First-principles data

Calculations on Mg3Pt3Au2Be (space group P-62m) with r2SCAN yield a bulk elastic modulus of 137 GPa. With PBEsol, we obtain for monoclinic ReZr18Sc17 (space group C2) a bulk elastic modulus of 80 GPa. Calculations on monoclinic GaGd4Te3 (space group P2/c) with r2SCAN yield a bulk elastic modulus of 57 GPa. Calculations on orthorhombic sodium ferrate (space group Cmcm) with r2SCAN+U+rVV10 yield a bulk elastic modulus of 48 GPa.